Simulation summary

Calculations on a (100) slab of Y2Ge5 in Pmmn, orthorhombic (slab thickness = 9.7 Å) with r2SCAN meta-GGA yield a surface energy γ of 1.03 J/m^2.
Calculations on a (010) slab of Sr3In4Ga2 in C2/m, monoclinic (slab thickness = 9.7 Å) with DFT (PBEsol) yield a surface energy γ of 0.77 J/m^2.
Calculations on the (0001) surface of Fe2Al in P-3m1 (5.1 Å film) with HSE06 hybrid DFT yield a work function Φ of 4.26 eV.
Calculations on KV5S8 in C2/m with r2SCAN meta-GGA yield a maximum local spin moment of 1.852 μ_B.